| formula | system | functional | remark | energy of the pair of substitutional Au and a vacancy on Rh sites above the most stable state of Au there [eV] |
|---|---|---|---|---|
| lateral Au diffusion within the coincidence-lattice interface of Rh(111) on Ti-terminated TiN(111) | 16:13 supercell match, relative rotation 13.9°, with the strain (-0.4% and -0.4%) applied to TiN | RPBE | the same calculation in r2SCAN missed its lab check; an idealized interface; metastable, as the host can rebuild around the defect | 1.21 |